Computed values

Compound	Symmetry	Method	Result
Co8Pt(010) surface	Cmcm, orthorhombic	r²SCAN+rVV10	surface energy γ 2.50 J m⁻²
Rb3As(0001) surface	P63/mmc, hexagonal	r²SCAN+rVV10	surface energy γ 0.25 J m⁻²
ZnGeAsP	Cc, monoclinic	HSE06 with spin-orbit coupling where it matters, averaged at 300 K, over all directions	average hole effective mass (HSE06) 0.36 m0
AlAs3O6	Cmc21, orthorhombic	r²SCAN+rVV10	net spin moment 0.00 Bohr magnetons per atom